At the r²SCAN level, UOs3Si2 in P6/mmm shows an E_form of -0.4 eV per atom. According to PBE, tantalum ruthenium boride (Ta5RuB4) in Pmmn has an E_form of -0.7 eV per atom.